Computed values

| formula | space group | method | net spin moment [Bohr magnetons per atom] |
|---|---|---|---|
| RbLaGeS$_{4}$ | P2$_{1}$ | r2SCAN+rVV10 | 0.00 |